Within r2SCAN+rVV10, benzotriazole adsorbed on Si(111), with one H on each top Si atom (coverage 0.87 per nm², intact) is found to have a d_min(C_ads···H_surf), nonbonded of 2.67 angstrom.